Calculated properties

At the r2SCAN on HSE06 geometries level, Si on Ga's site next to a vacancy of Zn in InGaZnO4 (space group P2/m) (Ga and Zn ordered in rows, charge 0, spin 1/2, about C1 symmetry) (remark: this charge is never the stable one) shows an integrated spin density summed over all Ga sites of -0.02 electrons, an integrated spin density summed over all In sites of 0.00 electrons, an integrated spin density summed over all O sites of 1.00 electrons, an integrated spin density summed over all Si sites of 0.00 electrons and an integrated spin density summed over all Zn sites of 0.02 electrons. At the r2SCAN on HSE06 geometries level, Sb on Al's site in alpha-Al2O3 (space group R-3c) (charge +1, spin 1/2, about C3 symmetry, nucleus: O with 4 Al at 1.84 to 2.00 Å, 4.2 Å from the atom with the most spin, mean of 3 alike) (remark: this charge is never the stable one; in a test radical the isotropic part was over 25% off the all-electron value) shows an isotropic ¹⁷O HFCC of -6.82 MHz and a ¹⁷O dipolar hyperfine coupling T (A∥ = a_iso + 2T) of -1.35 MHz.